DFT results

formula & space group & system & theory & result \\
\hline
CuNi$_{2}$Zn$_{4}$(001) slab & I4/mmm, #139 & slab: large & DFT (r2SCAN) & adsorption energy of H by r2SCAN 0.19 eV; adsorption energy of S by r2SCAN -1.37 eV; adsorption energy of H less that of S by r2SCAN 1.56 eV \\
Ge$_{4}$Hf$_{4}$Pd & Pnma, #62 & - & a learned potential, on a structure that the potential relaxed and DFT didn't & volume by a learned potential, on a structure that it relaxed and DFT didn't 17.72 Å³ per atom; formation energy by a learned potential, on a structure that it relaxed and DFT didn't -0.756 eV per atom; energy above rivals by a learned potential, on a structure that it relaxed and DFT didn't 42 meV per atom \\
ScHfTiC2 & P-3m1 & - & DFT (r2SCAN) & formation energy -0.78 eV/atom \\
Al$_{2}$Ru$_{3}$Si(110) slab & Cmmm, #65 & - & DFT (r2SCAN) & work function 4.30 eV \\